Relaxed structures from a DFT study of the reaction Ru(hfac)2(CO)2* → Ru(hfac)2(CO)* + CO* on Ru(0001) precovered with 13.2 Al per nm²

They can include metastable forms and reference structures, such as a clean host or a free molecule. Learned potentials proposed many of the starting structures, and made any amorphous part.

A slab (Al21Ru100), relaxed in rev-vdW-DF2 with the first 50 atoms held:
121
Lattice="13.5531 0 0 -6.7765 11.7373 0 0 0 30" pbc="T T F"
Ru 0 1.565 6
Ru 2.711 1.565 6
Ru 5.421 1.565 6
Ru 8.132 1.565 6
Ru 10.842 1.565 6
Ru -1.355 3.912 6
Ru 1.355 3.912 6
Ru 4.066 3.912 6
Ru 6.777 3.912 6
Ru 9.487 3.912 6
Ru -2.711 6.26 6
Ru 0 6.26 6
Ru 2.711 6.26 6
Ru 5.421 6.26 6
Ru 8.132 6.26 6
Ru -4.066 8.607 6
Ru -1.355 8.607 6
Ru 1.355 8.607 6
Ru 4.066 8.607 6
Ru 6.776 8.607 6
Ru -5.421 10.955 6
Ru -2.711 10.955 6
Ru 0 10.955 6
Ru 2.711 10.955 6
Ru 5.421 10.955 6
Ru 1.355 0.782 8.138
Ru 4.066 0.782 8.138
Ru 6.777 0.782 8.138
Ru 9.487 0.782 8.138
Ru 12.198 0.782 8.138
Ru 0 3.13 8.138
Ru 2.711 3.13 8.138
Ru 5.421 3.13 8.138
Ru 8.132 3.13 8.138
Ru 10.843 3.13 8.138
Ru -1.355 5.477 8.138
Ru 1.355 5.477 8.138
Ru 4.066 5.477 8.138
Ru 6.777 5.477 8.138
Ru 9.487 5.477 8.138
Ru -2.711 7.825 8.138
Ru 0 7.825 8.138
Ru 2.711 7.825 8.138
Ru 5.421 7.825 8.138
Ru 8.132 7.825 8.138
Ru -4.066 10.172 8.138
Ru -1.355 10.172 8.138
Ru 1.355 10.172 8.138
Ru 4.066 10.172 8.138
Ru 6.777 10.172 8.138
Ru 8.132 1.558 10.248
Ru -1.359 3.912 10.246
Ru 4.071 3.912 10.246
Ru 6.776 3.911 10.238
Ru 9.488 3.911 10.238
Ru -2.716 6.259 10.233
Ru 0.003 6.263 10.249
Ru 2.711 6.262 10.249
Ru 5.427 6.259 10.234
Ru -4.064 8.603 10.24
Ru -1.352 8.61 10.246
Ru 4.065 8.61 10.247
Ru 6.776 8.603 10.241
Ru -5.421 10.958 10.229
Ru -2.705 10.956 10.241
Ru 5.417 10.955 10.241
Ru 0 1.563 10.253
Ru 2.712 1.564 10.253
Ru 5.42 1.561 10.256
Ru 10.846 1.56 10.257
Ru 1.356 3.917 10.253
Ru 8.133 6.257 10.267
Ru 1.357 8.607 10.251
Ru -0.001 10.955 10.253
Ru 2.713 10.955 10.253
Ru -2.722 7.811 12.345
Ru 5.441 7.81 12.347
Ru -4.084 10.165 12.338
Ru 6.802 10.164 12.339
Ru 1.359 0.771 12.369
Ru 4.062 0.773 12.398
Ru 6.782 0.793 12.41
Ru 9.489 0.792 12.411
Ru 12.209 0.772 12.398
Ru -0.005 3.135 12.376
Ru 2.722 3.134 12.377
Ru 5.436 3.136 12.367
Ru 8.134 3.149 12.351
Ru 10.834 3.136 12.366
Ru -1.368 5.482 12.361
Ru 1.359 5.483 12.38
Ru 4.087 5.482 12.363
Ru 6.774 5.464 12.384
Ru 9.497 5.464 12.385
Ru -0.013 7.822 12.402
Ru 2.733 7.821 12.403
Ru 8.136 7.836 12.403
Ru -1.369 10.161 12.407
Ru 1.359 10.171 12.402
Ru 4.088 10.16 12.408
Al -5.418 9.548 14.449
Al 0.034 1.572 14.476
Al 2.674 1.572 14.477
Al 5.403 1.64 14.497
Al 10.859 1.64 14.495
Al 8.13 1.794 14.488
Al 1.354 3.918 14.467
Al -1.573 4.037 14.459
Al 4.278 4.033 14.46
Al 8.137 4.622 14.451
Al -0.082 6.228 14.488
Al 2.791 6.227 14.488
Al -3.933 6.975 14.456
Al 6.656 6.977 14.457
Al -1.564 8.512 14.485
Al 4.276 8.508 14.486
Al 1.355 8.587 14.492
Al -2.927 10.874 14.478
Al 5.636 10.871 14.477
Al -0.055 10.963 14.487
Al 2.765 10.96 14.486
